According to r2SCAN+rVV10, Fe4Pt2Pd3 in C2/m has a computed band-gap energy of 0.00 eV.
According to HISS+SOC, the (0 0 1) orthorhombic bismuth aluminum oxide BiAlO3 surface in Pcca (14.7 Å thick) has a computed band-gap energy of 3.11 eV.
At the HISS level, monoclinic scandium chromium fluoride Sc2CrF8 in C2/m shows a computed band-gap energy of 5.32 eV.
At the HSE12 level, the (0 1 0) facet of monoclinic Zr2Pt2Ga intermetallic in C2/c (11.2 Å thick) shows a computed band-gap energy of 0.00 eV.
According to HSE03, the (1 0 0) monoclinic CsSbF4 surface in C2 (11.3 Å thick) has a computed band-gap energy of 5.45 eV.
At the r2SCAN+SOC level, the (100) surface of YAuCuSi2 in I-4m2 (6.1 Å film) shows a computed band-gap energy of 0.00 eV.
According to hybrid DFT (HSE06), the (10-10) facet of hexagonal Zr2V3Pt intermetallic in P63/mmc (8.8 Å thick) has a computed band-gap energy of 0.00 eV.
At the DFT (LDA) level, the (1 0 0) monoclinic CoPS surface in P21/c (10.7 Å thick) shows a computed band-gap energy of 0.39 eV. As measured, bulk CoPS (pyrite-type derivative, tetragonal) has a band gap of 0.4 eV (298 K).